HSE06 on r2SCAN geometries gives a Ga atom (neighbours O at 1.82, 1.84, 1.96, 2.07 and 2.26 Å; nearest metal Zn at 2.97 Å; 2.34 Å from the defect) at interstitial H (charge +1; as a hydroxyl; nearest metals Ga at 2.3 Å, Zn at 2.4 Å, Zn at 2.4 Å, Ga at 2.7 Å and Ga at 3.0 Å) in a-In–Ga–Zn–O with cation ratio In:Ga:Zn = 1:4:1 (remark: such values missed their lab check; a learned potential made the glass) a ⁷¹Ga quadrupolar coupling constant C_Q of -39.6 MHz and an electric field gradient asymmetry parameter of 0.09.

r2SCAN + Kubo-Greenwood on PBEsol geometries gives randomly distributed substitutional As on Al sites in cubic aluminium [Fm3̄m, No. 225] (concentration of 2.9 per 100 host sites, no thermal vibrations, isotropic average) an electrical resistivity in the T → 0 limit of 5.3 μΩ-cm and a ratio of residual resistivity ρ0 to defect content of 1.8 μΩ cm per % of sites.